the activated complex of the gas-phase reaction in which SiH<sub>2</sub>Cl<sub>2</sub> silylates SiH<sub>2</sub>I<sub>2</sub> to yield SiHCl<sub>2</sub>SiHI<sub>2</sub> and H<sub>2</sub> (singlet path) was studied in ωB97X-D3(BJ), where its H-Si distance (shorter breaking bond) equals 1.69 Å, its H-Si Mayer bond order (shorter breaking bond) equals 0.44, its H-Si distance (longer breaking bond) equals 1.94 Å, its H-Si Mayer bond order (longer breaking bond) equals 0.19, its forming Si-Si bond distance equals 2.57 angstrom and its forming-bond Si-Si bond order (Mayer) equals 0.60.